| Formula | Symmetry | System | Theory | Volume [Å³/atom] |
|---|---|---|---|---|
| Co4 Mo1 Ti5 | P4/mmm | biaxial ε∥ = +1.5%, (110) plane | EAM (force field) | 15.0 |
| Al2NP | P3m1 | +0.8% biaxial strain in the (11-20) plane | PET-OMat-S (machine-learned potential) | 15.4 |
| Al3 In1 P4 | I4/mmm | - | PET-MAD-S 1.6 (machine-learned potential) | 17.3 |
| Al1 Cu1 Sc4 Te8 | P4̄2m | - | HSE06 | 35.7 |
| Sr2 Zn3 | P3̄m1 | - | PBEsol+D3(BJ) | 27.1 |
| Se3 Ti2 | R3̄c | biaxial ε∥ = +0.5%, (0001) plane | GFN1-xTB (tight binding) | 20.2 |
| Au1 Cu3 Sn2 | P3̄m1 | - | HSE06 | 16.8 |
| NaLiZnS2 | P3m1 | - | MACE-MPA-0 (machine-learned potential) | 18.8 |
| K3Na2AgTe3 | Amm2 | - | r2SCAN+D4 | 31.6 |
| RuIr | P4/mmm | - | SCAN | 13.5 |
| Hg4Mg2SeTe5 | Cm | - | HISS | 33.1 |
| Si4 Ta1 Zr5 | P4/m | - | PBEsol | 17.7 |